DFT results

crystal; symmetry; system; theory; remark; result
stibnite Sb2S3; Pnma; -; rVV10; -; lowest optical-branch frequency at the BZ center (negative for an imaginary mode) 19.59 cm-1
Nb-Co-Al compound NbCo4Al; F-43m; uniaxially strained by -1.5% along [001]; HSE06; -; "near-Fermi-level density of states (DOS, window half-width ≈ 0.2 eV) 0.549 states/eV per atom; energy difference ΔE with respect to the unstrained lattice 1.792 meV/atom; uniaxial stress σ (positive in tension) -3.411 GPa"
scheelite LuNbO4; I4_1/a; biaxial ε∥ = +0.5%, (001) plane; r2SCAN; without LO-TO splitting; ω_max(Γ) 794 cm-1
Zr-Ti-Ag compound ZrTiAg; I4mm; -; PBEsol; -; Debye characteristic temperature from elastic data 314.6 K
Mg2HgTe3; Cc; -; DD-RSH-CAM; -; calculated VBM–CBM gap 2.21 eV
TaNb5AsSb5; Imm2; -; HISS; -; calculated VBM–CBM gap 0.00 eV
MgZrPbO5; P-1; -; r2SCAN; without LO-TO splitting; ω_max(Γ) 709 cm-1
Ge2STe3; Cm; -; rev-vdW-DF2; -; enthalpy of formation -0.06 eV/atom